When rhombohedral BiSbTe$_{3}$ [R$\bar{3}$m, No. 166] (R$\bar{3}$m ordering, 33% unlike pairs) is calculated with r2SCAN+D3(BJ), the theoretical band gap E$_{g}$ is 0.2 eV. When trigonal In$_{2}$AlP$_{3}$ [P3m1, No. 156] is calculated with DFT-PBE, the m$_{h}$* (harmonic average over directions) is 0.199 m_0. We ran DFT-PBEsol on monoclinic Fe$_{5}$CoNi$_{2}$B$_{8}$ [Pm, No. 6] and found that its theoretical band gap E$_{g}$ is 0.0 eV. We ran CHGNet 0.3.0 (machine-learned potential) on monoclinic Ni$_{2}$Cu$_{5}$ [C2/m, No. 12] (+2.4% (001) biaxial strain) and found that its E(ε) − E(0) is 4.897 meV/atom and its average of the two in-plane principal stresses (tension taken as positive) is 2.652 GPa. We ran PET-OMat-S (machine-learned potential) on monoclinic ordered Ta$_{0.5}$Nb$_{0.5}$P$_{2}$ [Cm, No. 8] (under uniaxial strain of -0.75% in the [100] direction) and found that its E(ε) − E(0) is 0.682 meV/atom and its uniaxial stress (tension positive) is -1.791 GPa. When cubic rubidium germanium tribromide [Pm$\bar{3}$m, No. 221] (external pressure of 2 GPa) is calculated with DFT (LDA), the lowest Γ-point phonon frequency excluding acoustic modes (imaginary reported as negative) is 42.07 1/cm. When an ultrathin sheet of ordered WS$_{1.5}$Se$_{0.5}$ (biaxial in-plane strain ε = +0.75%) is calculated with DFT-PBE, the E(ε) − E(0) is 1.660 meV/atom and the mean in-plane 2D stress (positive = tensile) is 1.233 N/m. When monoclinic ordered Sn$_{0.375}$Si$_{0.625}$ [C2/c, No. 15] (under uniaxial strain of -3.6% in the [100] direction) is calculated with DFT-PBE, the E(ε) − E(0) is 11.90 meV/atom and the uniaxial stress (tension positive) is -4.171 GPa. We ran DFT (LDA) on tetragonal ordered GeZr$_{0.5}$Ti$_{0.5}$O$_{3}$ [P4mm, No. 99] and found that its ΔH$_{f}$ is -2.6 eV atom⁻¹. We ran DFT-PBE on W2MoS6 [Cm] (+2.4% biaxial strain in the (001) plane) and found that its theoretical direct band gap is 1.392 eV. When an ultrathin sheet of ordered MoS$_{1.5}$Se$_{0.5}$ (biaxial in-plane strain ε = -0.5%) is calculated with HSE06@PBE, the theoretical band gap E$_{g}$ is 2.3 eV. We ran DFT-r2SCAN on monoclinic ordered Sb$_{0.5}$P$_{0.5}$AsAl [Cm, No. 8] and found that its theoretical direct band gap is 0.983 eV. We ran PBE+D3(BJ) on trigonal SnMoTeO$_{8}$ [P3m1, No. 156] and found that its cell volume per atom is 16 Å^3/atom. We ran DFT-PBE on tetragonal In$_{3}$PSb$_{2}$ [I$\bar{4}$m2, No. 119] (remark: doubtful) and found that its elastic tensor component C$_{44}$ is 27.52 GPa, its ν$_{H}$ is 0.283, its empirical-model Hv is 3.259 GPa, its polycrystalline longitudinal sound velocity is 3.720 km s⁻¹, its shear sound speed (polycrystalline) is 2.045 km s⁻¹ and its Debye temperature derived from elastic moduli is 211.2 K. We ran WC on monoclinic BaSc$_{2}$ZrS$_{4}$ [C2/m, No. 12] (+1.5% (001) biaxial strain) and found that its theoretical band gap E$_{g}$ is 0.0 eV. We ran PET-OMat-S+D3(BJ) (machine-learned potential) on tetragonal BaCu$_{2}$PCl [I4mm, No. 107] and found that its cell volume per atom is 22 Å^3/atom. When orthorhombic Nb$_{2}$MnFe$_{3}$Si$_{3}$ [Ima2, No. 46] is calculated with DFT-PBE, the ΔH$_{f}$ is -0.5 eV atom⁻¹. We ran DFT-PBE on an ultrathin sheet of tungsten(IV) sulfide (uniaxial strain of -0.5% parallel to the shortest primitive vector) and found that its lowest Γ-point phonon frequency excluding acoustic modes (imaginary reported as negative) is 282.1 1/cm. We ran PET-OMAD-S (machine-learned potential) on PtCuSn2 [Pnnm] (-3% biaxial strain in the (001) plane) and found that its E(ε) − E(0) is 18.43 meV/atom and its average of the two in-plane principal stresses (tension taken as positive) is -5.335 GPa. When orthorhombic TiNbO$_{4}$ [Cmmm, No. 65] is calculated with PET-OMat-S (machine-learned potential), the cell volume per atom is 12 Å^3/atom. We ran DFT-PBEsol on orthorhombic ordered Zr$_{0.25}$Ti$_{0.75}$O$_{2}$ [C222, No. 21] (-1.2% (100) biaxial strain) and found that its cell volume per atom is 12 Å^3/atom. When monoclinic ordered Ge$_{2.5}$Si$_{0.5}$N$_{4}$ [Pm, No. 6] (under uniaxial strain of +2% in the [001] direction, other dimensions fixed) is calculated with DFT-PBE (remark: doubtful), the m$_{h}$* (harmonic average over directions) is 4.591 m_0 and the E(ε) − E(0) is 4.415 meV/atom. When BaZrTe3 [P63/mmc] is calculated with DFT-PBEsol, the ΔH$_{f}$ is -1.2 eV atom⁻¹. When trigonal ordered WSe$_{0.25}$Te$_{1.75}$ [P3m1, No. 156] (under uniaxial strain of -1% in the [1$\bar{1}$00] direction) is calculated with rev-vdW-DF2, the a is 3.481 Å, the unit-cell parameter c is 28.04 Å, the ρ is 9.582 g/cm³, the average nearest-neighbor distance is 2.700 Å, the shortest center-to-vertex distance in the Te coordination polyhedron is 2.724 Å and the maximum first-shell Te–neighbour separation r$_{max}$ is 2.739 Å.